[LAK on r2SCAN geometries] amorphous InGaZnO4 (cooled at 270 K/ps), Ga atom (neighbours O at 1.81, 1.87 and 1.89 Å; nearest metal In at 2.93 Å; 2.34 Å from the defect) with the most spin in its sphere at an O vacancy holding one H (charge 0; as H on metal; the missing O was bonded to 1 In, 1 Ga and 2 Zn; nearest metals Zn at 1.7 Å, In at 2.1 Å, Ga at 2.3 Å, Zn at 2.4 Å and In at 3.4 Å) (remark: a learned potential made the glass; it may ionize in a larger cell; this form is never the stable one in HSE06): integrated s spin density within the atom's PAW sphere = 0.079 electrons, α minus β p-electron population in the atom's PAW sphere = 0.086 electrons, d-orbital spin population in the atom's PAW sphere = 0.013 electrons